Computed values

Formula & Symmetry & System & Theory & Remark & Result \\
\hline
bixbyite diindium trioxide & Ia$\bar{3}$, No. 206 & interstitial copper atom, charge +1 & r2SCAN & rough, as an atom is too loosely held to be harmonic & Cu self-force constant along the softest principal axis 4.1 eV/Å²; Cu self-force constant in the principal direction of intermediate stiffness 4.1 eV/Å²; largest eigenvalue of the on-site force-constant matrix of Cu 6.2 eV/Å² \\
clean W(110) & - & surface W atom (bonded to 2 H and 10 W, and to C and Hf of the adsorbate; 0.1 Å above the adsorbate-free surface's top heavy atom) beside reacted HfCp2Cl2 (split into C10H9ClHf (on W), H (on W) and Cl (on W)), coverage 0.88 per nm² & r2SCAN on r2SCAN+rVV10 geometries & other products may be lower & W Bader charge (ground state) 0.14 e; net Bader charge of the core-ionized tungsten atom, core-hole charge included -0.43 e \\
asymmetric 34.3° tilt grain boundary about [110], (-6 6 5)/(1 -1 -3) in bcc Mo & - & - & r2SCAN + Landauer transport & this method missed its lab check & RA product 1.00 fΩ m²; mean electron reflectivity seen from the ($\bar{6}$ 6 5) grain 54.5 %; mean electron reflectivity seen from the (1 $\bar{1}$ $\bar{3}$) grain 55.5 %; specific Landauer conductance (per unit area) 0.5477 ×10¹⁵ S/m² \\
β-Si3N4(0001) with 6.0 F and 6.0 NH per nm² & - & O atom (in C4H12HfO4; bonded to C and Hf, and to Si of the surface) of reacted Hf(OMe)4 (turned into C4H12FHfO4 (with F from the slab, on Si)), coverage 0.67 per nm² & r2SCAN+rVV10 & other products may be lower & bonded O–C distance 1.45 Å; bonded O–Hf distance 2.37 Å; O–Si bond length to the surface 1.67 Å; vertical distance above the highest heavy atom of the adsorbate-free surface 0.2 Å \\